First-principles data

Task: estimate the PBE0-D3(BJ)//ωB97X-D3(BJ) result for an intermediate of the gas-phase oxidative addition Ru(chd)(CO)2 + PH3 → RuH(PH2)(chd)(CO)2 (singlet, with both the old and the new bonds; chd: 1,3-cyclohexadiene) (remark: not checked against measurements).
Answer: enthalpy relative to the separated reactants at 298 K -74.2 kJ mol⁻¹

Q: What does r2SCAN ΔSCF on r2SCAN+rVV10 geometries give for a C atom (in C8H26HfN4; bonded to 3 H and N; one of 8 alike) of reacted Hf(NMe2)4 (turned into C8H26HfN4 (with H2 from the slab, on O)) on AlN(0001) with 0.75 ML OH and 0.25 ML H₂O together capping every top Al atom (surface coverage 1.00 nm⁻²) (remark: not checked against measurements; the slab has an unscreened polarization field; the surface is metastable, as it has a lower form; other products may be lower)?
A: The core-level C 1s binding-energy shift relative to C bonded to 3 H and N in gaseous Hf(NMe2)4, a mean over 8 such atoms is 0.64 eV, the ΔBE_initial(C 1s) vs. C bonded to 3 H and N in gas-phase Hf(NMe2)4, 8-atom mean is 1.49 eV and the ΔBE_final(C 1s) vs. gas-phase TDMAHf, C with 3 H and N neighbours, mean over 8 such atoms is -0.85 eV.

Task: estimate the DFT (r2SCAN) result for a Ga atom (bonded to 4 O; 3.35 Å from the defect) at an O vacancy holding one H (charge -1; as H on metal; the missing O was bonded to 1 In and 2 Ga; nearest metals Ga at 1.4 Å, Ga at 1.6 Å, In at 2.4 Å, Ga at 2.8 Å and Ga at 3.4 Å) in amorphous In-Ga oxide (In:Ga = 1:5) (remark: not checked against measurements; a learned potential made the glass; metals trap two of the electrons, and in HSE06 such forms are almost never as stable as charge +1; without the cell's charged background, about 0.2 eV higher per unit of positive charge; with the core hole its sign may differ).
Answer: initial-state Ga 1s core-level binding energy shift relative to the Ga average in the defect-free film -0.69 eV and initial-state ΔBE(Ga 1s) vs. the same atom without the defect 0.00 eV

Task: estimate the transition-state theory with Eckart tunneling on PW6B95-D3(BJ)//ωB97X-D3(BJ) result for gas-phase protolytic ligand exchange between In(CH₃)₃ and HN(CH₃)₂ forming In(N(CH₃)₂)(CH₃)₂ and CH₄ (remark: the same calculation in ωB97M-V missed its lab check on rates).
Answer: log₁₀[k_∞(100 °C)/(cm³ molec⁻¹ s⁻¹)] -23.7, log₁₀[k_∞(200 °C)/(cm³ molec⁻¹ s⁻¹)] -22.0, log₁₀[k_∞(300 °C)/(cm³ molec⁻¹ s⁻¹)] -20.8 and log₁₀[k_∞(400 °C)/(cm³ molec⁻¹ s⁻¹)] -19.9

Q: What does LDA on PBEsol geometries give for random substitution of tungsten by palladium in wolfram [Im3̄m] (N_defects/N_sites = 3.0/100)?
A: The electronic density of states at the Fermi energy, N(E_F) is 0.52 states/(eV atom).

Task: estimate the r2SCAN+rVV10 result for a short-circuited Pt(001)/BaTiO₃(001)/Pt(001) capacitor with a tetragonal P4mm film (N = 17 cation planes, TiO₂-terminated, fcc Pt with the film's in-plane lattice constant, sharp-interface single-domain model, Al on all terminal cation sites of the top interface, P oriented from the bottom interface toward the top) (remark: not checked against measurements; carriers spilled into the film in r2SCAN+rVV10, so barriers and fields reflect a pinned band edge, not the interface).
Answer: P_z(film center)/P_z(bulk) 81 %

Task: estimate the DFT (r2SCAN) result for P42/nmc-phase Hf₀.₅Zr₀.₅O₂ with 6.25% Al and 3.12% Ti cation substitution, compensated by vacancies on 1.56% of the O sites (no applied stress, one SQS realization with cell contents Zr₁₅Hf₁₄Al₂TiO₆₃) (remark: the same calculation in r2SCAN+rVV10 missed its lab check; the tetragonal cell is distorted, and is tetragonal only on average).
Answer: mean static relative permittivity at constant strain 31.6, smallest principal static relative permittivity, strain-clamped 19.8, intermediate principal value of the clamped static dielectric tensor 34.8 and maximum principal value of the clamped static dielectric tensor (constant strain) 40.3

Task: estimate the DFT (r2SCAN) result for a substitutional nitrogen impurity at the oxygen site adjacent to the lithium interstitial in zinc monoxide (charge 0, Cs symmetry, atom: the defect's Li, with 2 O, 1 N and 6 Zn as neighbours).
Answer: single-atom spring constant k_max along the stiffest direction with all other atoms clamped 8.01 eV/Å², middle eigenvalue of the on-site force-constant matrix with all other atoms held fixed 6.92 eV/Å² and minimum principal value of the onsite force-constant tensor Φ_ii (all other atoms clamped) 4.28 eV/Å²

Q: What does a collision-limit estimate on PBE0-D3(BJ) give for the gas-phase reaction Ru(CO)4(CNMe) → Ru(CO)4 + CNMe (CNMe: methyl isocyanide) (remark: not checked against measurements)?
A: The log₁₀ of the upper-bound high-pressure-limit rate coefficient in s⁻¹ at 200 °C is 0.0, the log₁₀ of the upper-bound high-pressure-limit rate coefficient in s⁻¹ at 300 °C is 3.2 and the log₁₀ of the upper-bound high-pressure-limit rate coefficient in s⁻¹ at 400 °C is 5.5.

Q: What does r2SCAN molecular dynamics give for the recoil ejection of H from the surface of H/Si(100) at a coverage of 8.5 nm⁻² (substrate initially bare with p(2×2) buckled dimers) (outermost H coordinated to 1 Si of the surface, kicked straight out along the normal, lateral cell area 1.18 nm², 0 K) (remark: this method missed its lab check on differences between elements' cohesive energies)?
A: The minimum recoil energy for ejection is 3.61 eV and the threshold recoil energy divided by the unrelaxed removal energy is 1.03.

Q: What does transition-state theory on r2SCAN+rVV10 give for the reaction Si-O + CH3OH → Si-OCH3 + H-O of one molecule with one Si-O bond in porous OSG low-k dielectric (SiCOH) with Si:CH3 = 3:2 (represented by Si₂₇C₁₈O₄₅H₅₄) (one representative site, d(Si–O) = 1.62 Å, ∠Si–O–Si = 150°, attacked Si bound to 3 O + 1 C, leaving O to 2 Si) (remark: not checked against measurements; the glass is a bond-switching model; may be several orders of magnitude too high; no tunnelling or back reaction)?
A: The common logarithm of the rate constant in s⁻¹ at T = 25 °C, given a molecule neighboring the bond is -14.8 and the log10 of the reaction rate per bond in s⁻¹ at 25 °C, in equilibrium with the gas at 1 bar is -16.0.

Task: estimate the rev-vdW-DF2 result for an ordered monolayer of the phosphonic acid C6H7O3P (R-PO(OH)2 → RPO3* + H2, R = phenyl) on clean silver (111) surface (coverage 4.63 molecules nm⁻², 2 per surface cell) (remark: not checked against measurements).
Answer: energy change per molecule on reaction of the gas with the uncoated surface (negative if energy is released) 0.05 eV, area-normalized reaction energy with respect to the uncoated substrate and the vapor (negative values favorable) 0.2 eV/nm² and work function Φ of the uncoated substrate 4.78 eV